Calculated properties

compound  symmetry  system  functional  remark  formation energy (E<sub>F</sub> = E<sub>g</sub>/2) [eV]
Bi4 P6 Se18  P-1  F<sub>Se</sub> center, Wyckoff position 2i (0.17, 0.78, 0.3), at the chemical potential limit that most favours the defect  r2SCAN+rVV10 with HSE06 band edges  further charges may be stable  0.60
Ga1 La1 Te2  P2<sub>1</sub>/m  As<sub>Te</sub> center, at (0.72, 0.25, 0.93), Wyckoff 2e, for the growth condition that minimizes the defect's E<sub>f</sub>  r2SCAN+rVV10 with HSE06 band edges  further charges may be stable  0.61
β-pearl ash  -  Na<sub>K</sub> center, 4a site (0, 0, 0), most favorable growth conditions for the defect  r2SCAN with HSE06 band edges  -  -0.04
rock-salt strontia  -  C<sub>O</sub> center, at the allowed chemical potentials that minimize its formation energy  r2SCAN with HSE06 band edges  further charges may be stable  3.16
B2 Ba2 Mg1 O6  R-3m  V<sub>B</sub> center, at the allowed chemical potentials that minimize its formation energy  r2SCAN with HSE06 band edges  further charges may be stable  0.71
BeCN2  I-4m2  Cu on Be's site, in equilibrium with the phases into which the crystal would decompose  r2SCAN with HSE06 band edges  -  1.11
α-cristobalite germanium oxide  P4<sub>1</sub>2<sub>1</sub>2  O<sub>i</sub> center, at the allowed chemical potentials that minimize its formation energy  r2SCAN with HSE06 band edges  -  2.96
Sc<sub>2</sub>S<sub>3</sub> (scandium sesquisulfide)  P-1  Zn<sub>Sc</sub> center, Wyckoff position 2i (0.33, 0.33, 0), at the chemical potential limit that most favours the defect  r2SCAN with HSE06 band edges  further charges may be stable  0.99